DFT results

RuS2 (ruthenium disulfide) (Pnnm) / PET-OMat-S (machine-learned potential) / lowest zone-centre optic mode frequency (negative when imaginary): 152.9 cm-1
ordered AlP0.25As0.5Sb0.25 (R3m), [0001] axis strained by +1%, remaining dimensions unchanged / PBEsol / lowest zone-centre optic mode frequency (negative when imaginary): 48.18 cm-1